| Crystal | Method | Result |
|---|---|---|
| P-3m1 Cs2PtC2(10-10) on F-43m CdTe(110) | r²SCAN+rVV10 | work of interfacial separation 0.207 J/m²; shortest nearest-neighbour distance across the interface 3.81 Å; interfacial dipole energy -1.90 eV |
| tetragonal Mo$_{3}$B$_{2}$(100) with a face-centered cubic Al(110) overlayer, coincidence cell 2 | r²SCAN+rVV10 | work of interfacial separation 4.22 J/m²; shortest nearest-neighbour distance across the interface 2.15 Å; CPD 0.383 eV |
| rhombohedral Bi$_{2}$GeTe$_{4}$(0001) with an α-Bi$_{2}$Ti$_{4}$O$_{11}$(100) overlayer | r²SCAN+rVV10 | work of interfacial separation 0.171 J/m²; shortest nearest-neighbour distance across the interface 3.20 Å; interfacial dipole energy 0.187 eV |
| cubic GaN(110) with a cubic SrTiO$_{3}$(110) overlayer | r²SCAN+rVV10 | work of interfacial separation 1.52 J/m²; shortest nearest-neighbour distance across the interface 1.85 Å; interfacial dipole energy -0.845 eV |
| P63/mmc MoSe2(0001) on P-3m1 Ge2Sb2Te5(0001) | r²SCAN+rVV10 | work of interfacial separation 0.287 J/m²; shortest nearest-neighbour distance across the interface 3.63 Å; interfacial dipole energy 0.0445 eV |
| tetragonal La$_{2}$Pd$_{2}$O$_{5}$(100) with an orthorhombic SrZnO$_{2}$(001) overlayer | r²SCAN+rVV10 | work of interfacial separation 1.67 J/m²; shortest nearest-neighbour distance across the interface 2.36 Å; interfacial dipole energy 0.292 eV |
| tetragonal Ca$_{4}$As$_{2}$O(001) with a bixbyite Lu$_{2}$O$_{3}$(100) overlayer | r²SCAN+rVV10 | work of interfacial separation 1.81 J/m²; shortest nearest-neighbour distance across the interface 2.18 Å; interfacial dipole energy -1.94 eV |
| cubic ZrO$_{2}$(110) with a zinc-blende BN(110) overlayer | r²SCAN+rVV10 | work of interfacial separation 2.42 J/m²; shortest nearest-neighbour distance across the interface 1.53 Å; interfacial dipole energy 2.78 eV |